Computed values

Sc/W co-doped tetragonal ZrO2 (P42/nmc) with 12.5% Sc and 6.25% W on the cation sites, stress-free, one quasi-random Zr26Sc4W2O64 cell
functional: r2SCAN+rVV10
Bader charge of Sc (average): 2.14 e
Bader charge of Zr (average): 2.70 e
Bader charge of W (average): 3.14 e
Bader charge of O (average): -1.33 e

Sc/P co-doped tetragonal HfO2 (P42/nmc) with 3.12% Sc and 3.12% P on the cation sites, stress-free, one quasi-random Hf30ScPO64 cell
functional: r2SCAN+rVV10
Bader charge of Sc (average): 2.14 e
Bader charge of Hf (average): 2.74 e
Bader charge of P (average): 3.87 e
Bader charge of O (average): -1.38 e

ZrO2:Sc,Cl (Pbcn, Sc cation fraction 3.12%, Cl anion fraction 1.56%), stress-free, one quasi-random Zr31ScO63Cl cell
functional: r2SCAN+rVV10
Bader charge of Sc (average): 2.12 e
Bader charge of Zr (average): 2.70 e
Bader charge of Cl (average): -0.71 e
Bader charge of O (average): -1.35 e

tetragonal (P42/nmc) HfO2 with Sc on 12.5% of the cation sites and compensating vacancies on 3.12% of the O sites, clamped to the polar phase's (001) plane at 0% biaxial strain, in its own lowest orientation, one quasi-random Hf28Sc4O62 cell
functional: r2SCAN+rVV10
remark: the tetragonal cell is distorted, and is tetragonal only on average
Bader charge of Sc (average): 2.12 e
Bader charge of Hf (average): 2.73 e
Bader charge of O (average): -1.37 e